Simulation summary

Crystal & Space group & System & Functional & Result \\
\hline
Mg$_3$Zn$_2$O$_5$ & C2/m, No. 12 & (100) slab, d$_{slab}$ = 13.0 Å & SevenNet-l3i5 (machine-learned potential) & surface energy 2.15 J/m2 \\
Ca$_4$P$_2$O & I4/mmm, No. 139 & (100) slab, d$_{slab}$ = 4.5 Å & PBEsol0 & electron affinity 1.45 eV \\